[ωB97M-V/SMD//B3LYP-D4 with 12 explicit outer waters] inner-sphere complexation of [MnCl(H2O)5]²⁺ with Cl⁻ in water to give [MnCl2(H2O)4]⁺ and H2O (remark: this method missed its lab check; the method's mean absolute error on like measurements is 1.8 log units): log10 of the binding constant at 25 °C = -1.2, standard Gibbs energy of reaction at 25 °C = 6.9 kJ/mol
[r2SCAN-D4/SMD//B3LYP-D4 with no outer waters] complexation equilibrium [RuF5(H2O)]⁻(aq) + F⁻(aq) ⇌ [RuF6]²⁻(aq) + H2O (remark: the same calculation in ωB97M-V/SMD missed its lab check; the method's mean absolute error on like measurements is 8.8 log units): log10 of the binding constant at 25 °C = 14.3
[PBE0-D3(BJ)/SMD//B3LYP-D4 with 12 explicit outer waters] complex formation equilibrium C7H6N2 + [Co(H2O)6]²⁺ ⇌ [Co(C7H6N2)(H2O)5]²⁺ + H2O in aqueous medium, ligand, in any protonation state: benzimidazole (remark: the same calculation in ωB97M-V/SMD missed its lab check; the method's mean absolute error on like measurements is 2.2 log units): log10 of the binding constant at 25 °C = 3.8
[ωB97M-V/C-PCM//B3LYP-D4 with no outer waters] aqueous equilibrium [Ce(H2O)9]⁴⁺ + HO2⁻ ⇌ [Ce(HO2)(H2O)7]³⁺ + 2 H2O, ligand, in any protonation state: peroxide (remark: the same calculation in ωB97M-V/SMD missed its lab check): log10 of the binding constant at 25 °C = 44.5
[ωB97M-V/SMD//B3LYP-D4 with 12 explicit outer waters] reaction of [Hg(H2O)6]²⁺ with C2H2N3⁻ in water to give [Hg(C2H3N3)(OH)(H2O)2]⁺ and 3 H2O, ligand, in any protonation state: 1,2,4-triazole (remark: this method missed its lab check; the method's mean absolute error on like measurements is 1.8 log units): log10 of the binding constant at 25 °C = 10.5, standard Gibbs energy of reaction at 25 °C = -60.2 kJ/mol
[r2SCAN-D4/SMD//B3LYP-D4 with no outer waters] [Fe(CN)2(H2O)4]⁺(aq) + CN⁻(aq) ⇌ [Fe(CN)3(H2O)3](aq) + H2O, ligand, in any protonation state: cyanide (remark: the same calculation in ωB97M-V/SMD missed its lab check; the method's mean absolute error on like measurements is 8.8 log units): log10 of the binding constant at 25 °C = 22.6
[LC-ωPBE-D3(BJ)/SMD//B3LYP-D4 with no outer waters] formation of [Cu(CHO2)(H2O)2] and 2 H2O from [Cu(H2O)4]⁺ and CHO2⁻ in aqueous solution, ligand, in any protonation state: formate (remark: the same calculation in ωB97M-V/SMD missed its lab check; the method's mean absolute error on like measurements is 8.8 log units): log10 of the binding constant at 25 °C = 6.5
[ωB97M-V/SMD//B3LYP-D4 with 12 explicit outer waters] complex formation equilibrium CH5N + [Zn(H2O)6]²⁺ ⇌ [Zn(CH5N)(H2O)5]²⁺ + H2O in aqueous medium, ligand, in any protonation state: methylamine (remark: this method missed its lab check; the method's mean absolute error on like measurements is 1.8 log units): log10 of the binding constant at 25 °C = 4.2, standard Gibbs energy of reaction at 25 °C = -23.9 kJ/mol
[PBE0-D3(BJ)/SMD//B3LYP-D4 with no outer waters] the aqueous equilibrium [Ga(NH3)3(H2O)3]³⁺ + NH3 ⇌ [Ga(NH3)4(H2O)2]³⁺ + H2O (remark: the same calculation in ωB97M-V/SMD missed its lab check; the method's mean absolute error on like measurements is 8.8 log units): log10 of the binding constant at 25 °C = 7.2
[PBE0-D3(BJ)/SMD//B3LYP-D4 with 12 explicit outer waters] ligand substitution [Fe(C2H3O2)(H2O)5]²⁺ + C2H3O2⁻ ⇄ [Fe(C2H3O2)2(H2O)4]⁺ + H2O in aqueous medium, ligand, in any protonation state: acetate (remark: the same calculation in ωB97M-V/SMD missed its lab check; the method's mean absolute error on like measurements is 2.2 log units): log10 of the binding constant at 25 °C = 4.1
[DLPNO-CCSD(T)/CBS//B3LYP-D4 plus ωB97M-V/SMD solvation with no outer waters] ligand substitution [In(NO3)(H2O)5]²⁺ + NO3⁻ ⇄ [In(NO3)2(H2O)4]⁺ + H2O in aqueous medium, ligand, in any protonation state: nitrate (remark: the same calculation in ωB97M-V/SMD missed its lab check; the method's mean absolute error on like measurements is 9.5 log units): log10 of the binding constant at 25 °C = 2.7
[ωB97M-V/C-PCM//B3LYP-D4 with no outer waters] the aqueous equilibrium [Fe(NH2OH)(H2O)5]²⁺ + NH2OH ⇌ [Fe(NH2OH)2(H2O)4]²⁺ + H2O, ligand, in any protonation state: hydroxylamine (remark: the same calculation in ωB97M-V/SMD missed its lab check): log10 of the binding constant at 25 °C = 0.2
[r2SCAN-D4/SMD//B3LYP-D4 with no outer waters] complex formation equilibrium C2H4N4 + [Cu(H2O)6]²⁺ ⇌ [Cu(C2H4N4)(H2O)5]²⁺ + H2O in aqueous medium, ligand, in any protonation state: 3-amino-1,2,4-triazole (remark: the same calculation in ωB97M-V/SMD missed its lab check; the method's mean absolute error on like measurements is 8.8 log units): log10 of the binding constant at 25 °C = 5.8
[ωB97M-V/SMD//B3LYP-D4 with no outer waters] complex formation equilibrium C2H3N3 + [Co(H2O)6]²⁺ ⇌ [Co(C2H3N3)(H2O)5]²⁺ + H2O in aqueous medium, ligand, in any protonation state: 1,2,3-triazole (remark: this method missed its lab check; the method's mean absolute error on like measurements is 8.1 log units): log10 of the binding constant at 25 °C = 0.5, standard Gibbs energy of reaction at 25 °C = -2.6 kJ/mol
[ωB97M-V/SMD//B3LYP-D4 with no outer waters] [Ce(HO2)(H2O)7]³⁺(aq) + HO2⁻(aq) ⇌ [Ce(HO2)2(H2O)5]²⁺(aq) + 2 H2O, ligand, in any protonation state: peroxide (remark: this method missed its lab check; the method's mean absolute error on like measurements is 8.1 log units): log10 of the binding constant at 25 °C = 21.5, standard Gibbs energy of reaction at 25 °C = -122.9 kJ/mol
[LC-ωPBE-D3(BJ)/SMD//B3LYP-D4 with no outer waters] the aqueous equilibrium [NiCl(H2O)5]⁺ + Cl⁻ ⇌ [NiCl2(H2O)4] + H2O (remark: the same calculation in ωB97M-V/SMD missed its lab check; the method's mean absolute error on like measurements is 8.8 log units): log10 of the binding constant at 25 °C = 5.8
[ωB97M-V/SMD//B3LYP-D4 with 12 explicit outer waters] the aqueous equilibrium [Fe(H2O)6]³⁺ + NCS⁻ ⇌ [Fe(NCS)(H2O)5]²⁺ + H2O, ligand, in any protonation state: thiocyanate (remark: this method missed its lab check; the method's mean absolute error on like measurements is 1.8 log units): log10 of the binding constant at 25 °C = 0.6, standard Gibbs energy of reaction at 25 °C = -3.7 kJ/mol
[PBE0-D3(BJ)/SMD//B3LYP-D4 with 12 explicit outer waters] the aqueous equilibrium [Ru(H2O)6]³⁺ + NH2OH ⇌ [Ru(NH2OH)(H2O)5]³⁺ + H2O, ligand, in any protonation state: hydroxylamine (remark: the same calculation in ωB97M-V/SMD missed its lab check; the method's mean absolute error on like measurements is 2.2 log units): log10 of the binding constant at 25 °C = 8.6
[r2SCAN-D4/SMD//B3LYP-D4 with no outer waters] inner-sphere complexation of [MoCl(H2O)5]²⁺ with Cl⁻ in water to give [MoCl2(H2O)4]⁺ and H2O (remark: the same calculation in ωB97M-V/SMD missed its lab check; the method's mean absolute error on like measurements is 8.8 log units): log10 of the binding constant at 25 °C = 12.2
[PBE0-D3(BJ)/SMD//B3LYP-D4 with no outer waters] the aqueous equilibrium [ZrCl3(H2O)4]⁺ + Cl⁻ ⇌ [ZrCl4(H2O)2] + 2 H2O (remark: the same calculation in ωB97M-V/SMD missed its lab check; the method's mean absolute error on like measurements is 8.8 log units): log10 of the binding constant at 25 °C = 10.6
[PBE0-D3(BJ)/SMD//B3LYP-D4 with no outer waters] reaction of [Ni(H2O)6]²⁺ with C6H15NO3 in water to give [Ni(C6H15NO3)(H2O)2]²⁺ and 4 H2O, ligand, in any protonation state: triethanolamine (remark: the same calculation in ωB97M-V/SMD missed its lab check; the method's mean absolute error on like measurements is 8.8 log units): log10 of the binding constant at 25 °C = 11.4
[ωB97M-V/SMD//B3LYP-D4 with 12 explicit outer waters] complex formation equilibrium C2H4N4 + [Ni(H2O)6]²⁺ ⇌ [Ni(C2H4N4)(H2O)5]²⁺ + H2O in aqueous medium, ligand, in any protonation state: 3-amino-1,2,4-triazole (remark: this method missed its lab check; the method's mean absolute error on like measurements is 1.8 log units): log10 of the binding constant at 25 °C = 5.6, standard Gibbs energy of reaction at 25 °C = -32.0 kJ/mol
[r2SCAN-D4/SMD//B3LYP-D4 with 12 explicit outer waters] reaction of [Ni(H2O)6]²⁺ with C2H4NO2⁻ in water to give [Ni(C2H4NO2)(H2O)4]⁺ and 2 H2O, ligand, in any protonation state: acetohydroxamate (remark: the same calculation in ωB97M-V/SMD missed its lab check; the method's mean absolute error on like measurements is 1.9 log units): log10 of the binding constant at 25 °C = 9.2
[LC-ωPBE-D3(BJ)/SMD//B3LYP-D4 with no outer waters] aqueous equilibrium [LaCl(H2O)7]²⁺ + Cl⁻ ⇌ [LaCl2(H2O)7]⁺ (remark: the same calculation in ωB97M-V/SMD missed its lab check; the method's mean absolute error on like measurements is 8.8 log units): log10 of the binding constant at 25 °C = 3.5
[r2SCAN-D4/SMD//B3LYP-D4 with 12 explicit outer waters] reaction [In(H2O)6]³⁺ + C2H6O7P2²⁻ ⇌ [In(C2H6O7P2)(H2O)4]⁺ + 2 H2O in aqueous solution, ligand, in any protonation state: 1-hydroxyethane-1,1-diphosphonate (remark: the same calculation in ωB97M-V/SMD missed its lab check; the method's mean absolute error on like measurements is 1.9 log units): log10 of the binding constant at 25 °C = 10.5
[r2SCAN-D4/SMD//B3LYP-D4 with no outer waters] the aqueous equilibrium [AuBr2(H2O)2]⁺ + Br⁻ ⇌ [AuBr3(H2O)] + H2O (remark: the same calculation in ωB97M-V/SMD missed its lab check; the method's mean absolute error on like measurements is 8.8 log units): log10 of the binding constant at 25 °C = 20.3
[r2SCAN-D4/SMD//B3LYP-D4 with no outer waters] aqueous complexation reaction [Ga(H2O)6]³⁺ + S2O3²⁻ = [Ga(S2O3)(H2O)5]⁺ + H2O, ligand, in any protonation state: thiosulfate (remark: the same calculation in ωB97M-V/SMD missed its lab check; the method's mean absolute error on like measurements is 8.8 log units): log10 of the binding constant at 25 °C = 18.2
[ωB97M-V/SMD//B3LYP-D4 with no outer waters] reaction [In(H2O)6]³⁺ + NH2OH ⇌ [In(NH2OH)(H2O)5]³⁺ + H2O in aqueous solution, ligand, in any protonation state: hydroxylamine (remark: this method missed its lab check; the method's mean absolute error on like measurements is 8.1 log units): log10 of the binding constant at 25 °C = 3.3, standard Gibbs energy of reaction at 25 °C = -19.1 kJ/mol
[ωB97M-V/SMD//B3LYP-D4 with 12 explicit outer waters] the aqueous equilibrium [Ru(H2O)6]³⁺ + C2H3N3 ⇌ [Ru(C2H3N3)(H2O)5]³⁺ + H2O, ligand, in any protonation state: 1,2,3-triazole (remark: this method missed its lab check; the method's mean absolute error on like measurements is 1.8 log units): log10 of the binding constant at 25 °C = 7.8, standard Gibbs energy of reaction at 25 °C = -44.3 kJ/mol
[r2SCAN-D4/SMD//B3LYP-D4 with 12 explicit outer waters] the aqueous equilibrium [Ba(H2O)9]²⁺ + C2H6O7P2²⁻ ⇌ [Ba(C2H6O7P2)(H2O)6] + 3 H2O, ligand, in any protonation state: 1-hydroxyethane-1,1-diphosphonate (remark: the same calculation in ωB97M-V/SMD missed its lab check; the method's mean absolute error on like measurements is 1.9 log units): log10 of the binding constant at 25 °C = 0.0
[r2SCAN-D4/SMD//B3LYP-D4 with no outer waters] [Cr(H2O)6]³⁺(aq) + C2H3O2⁻(aq) ⇌ [Cr(C2H3O2)(H2O)5]²⁺(aq) + H2O, ligand, in any protonation state: acetate (remark: the same calculation in ωB97M-V/SMD missed its lab check; the method's mean absolute error on like measurements is 8.8 log units): log10 of the binding constant at 25 °C = 17.1
[PBE0-D3(BJ)/SMD//B3LYP-D4 with 12 explicit outer waters] the aqueous equilibrium [YF3(H2O)4] + F⁻ ⇌ [YF4(H2O)3]⁻ + H2O (remark: the same calculation in ωB97M-V/SMD missed its lab check; the method's mean absolute error on like measurements is 2.2 log units): log10 of the binding constant at 25 °C = 1.4